r²SCAN run on TlCl3 (#58) finished: ε_elec from r2SCAN = 4.54
r²SCAN run on Rb3LaIrO6 (#5) finished: E_f = -1.71 eV per atom